{"formula": "NbMoSi", "sg": "Ima2", "xc": "PET-MAD-S 1.6 (machine-learned potential)", "formation energy [eV/atom]": -0.50}
{"formula": "trigonal Mo₃TiSe₂Te₆", "sg": "P3m1, #156", "xc": "mBEEF", "remark": "doubtful: it includes the strain energy of another functional's geometry", "formation energy [eV/atom]": -0.45}
{"formula": "trigonal Mg₅CaP₄", "sg": "P3̄m1, #164", "xc": "DFT (PBEsol)", "formation energy [eV/atom]": -0.81}
{"formula": "tetragonal NaMg₄SbBi₂", "sg": "P4/mmm, #123", "xc": "DFT (PBEsol)", "formation energy [eV/atom]": -0.30}
{"formula": "tetragonal TlCs₂Cl₅", "sg": "I4mm, #107", "xc": "AM05", "formation energy [eV/atom]": -1.36}
{"formula": "Hf2TiN", "sg": "Cmmm", "xc": "MACE-MPA-0 (machine-learned potential)", "formation energy [eV/atom]": -0.82}
{"formula": "orthorhombic Cd₂Mg₂SeTe₃", "sg": "Fmm2, #42", "xc": "DFT-LDA", "remark": "doubtful: it includes the strain energy of another functional's geometry", "formation energy [eV/atom]": -0.66}
{"formula": "hexagonal AgSr₂LiP₂", "sg": "P6̄m2, #187", "xc": "HSE06 hybrid DFT", "remark": "doubtful: it includes the strain energy of another functional's geometry", "formation energy [eV/atom]": -0.95}